compound & space group & functional & result \\
\hline
LaTiClF$_6$ & P4/nmm, #129 & hybrid DFT (HSE06) & computed E$_g$ 4.3 eV \\
LiAg$_3$F$_2$ & P$\bar{3}$m1, #164 & DFT (r2SCAN) & ρ 7.88 g/cm^3; energy above the lowest-energy combination of other phases 12 meV atom⁻¹; cohesive energy of the solid 3.45 eV/atom; density of states at the Fermi level 0.10 per eV per atom \\
ZnGeMoO$_6$ & Pbcn, #60 & hybrid DFT (HSE06) & E$_f$ -1.7 eV/atom \\
Rb$_2$CaInOF$_5$ & I4mm, #107 & DFT (r2SCAN) & E$_f$ -3.1 eV/atom \\